amorphous indium gallium zinc oxide with an atomic ratio of In:Ga:Zn = 1:1:2, nearest metal to an H on metal at an O vacancy holding one H (charge +1) by LAK on r2SCAN geometries (remark: such values missed their lab check; a learned potential made the glass; some sites include a lasting rearrangement of the glass) => maximum magnitude of C_Q(⁷¹Ga) over 5 such Ga sites 18.1 MHz, 1σ spread of the ⁷¹Ga NQCC (C_Q, absolute value) across 5 Ga-occupied sites 2.4 MHz
amorphous Ga-Zn oxide (Ga:Zn = 2:1), nearest metal to an H on metal at an O vacancy holding one H (charge -1; with two electrons trapped on metals) by LAK on r2SCAN geometries (remark: such values missed their lab check; a learned potential made the glass; most sites are probably less stable than at charge +1) => gallium-71 quadrupolar coupling magnitude C_Q averaged across 4 sites where the atom is gallium 23.0 MHz, minimum absolute ⁷¹Ga quadrupolar coupling constant C_Q among 4 sites where that atom is Ga 12.6 MHz, maximum magnitude of C_Q(⁷¹Ga) over 4 such Ga sites 39.9 MHz, 1σ spread of the ⁷¹Ga NQCC (C_Q, absolute value) across 4 Ga-occupied sites 12.0 MHz
low-density amorphous InGaZnO₄ (4.75 g/cm³), metal with a share of the trapped electrons at an O vacancy holding one H (charge -1; with two electrons trapped on metals) by DFT (r2SCAN) (remark: such values missed their lab check; a learned potential made the glass; some sites may ionize in a larger cell; some sites aren't minima in HSE06; most sites are probably less stable than at charge +1) => gallium-71 quadrupolar coupling magnitude C_Q averaged across 5 sites where the atom is gallium 24.2 MHz, minimum absolute ⁷¹Ga quadrupolar coupling constant C_Q among 5 sites where that atom is Ga 10.9 MHz, maximum magnitude of C_Q(⁷¹Ga) over 5 such Ga sites 51.7 MHz, 1σ spread of the ⁷¹Ga NQCC (C_Q, absolute value) across 5 Ga-occupied sites 17.1 MHz
Ga₂O₃ in the amorphous state, nearest metal to an H on metal at an O vacancy holding one H (charge -1; with two electrons trapped on metals) by HSE06 on r2SCAN geometries (remark: such values missed their lab check; a learned potential made the glass; some sites include a lasting rearrangement of the glass; most sites are probably less stable than at charge +1) => gallium-71 quadrupolar coupling magnitude C_Q averaged across 10 sites where the atom is gallium 24.7 MHz, minimum absolute ⁷¹Ga quadrupolar coupling constant C_Q among 10 sites where that atom is Ga 15.4 MHz, maximum magnitude of C_Q(⁷¹Ga) over 10 such Ga sites 40.3 MHz, 1σ spread of the ⁷¹Ga NQCC (C_Q, absolute value) across 10 Ga-occupied sites 9.3 MHz, size of the quadrupole coupling C_Q of ⁷¹Ga (mean over the 3 sites where it's bonded to 3 O and 1 H) 20.2 MHz, size of the quadrupole coupling C_Q of ⁷¹Ga (mean over the 7 sites where it's bonded to 4 O and 1 H) 26.7 MHz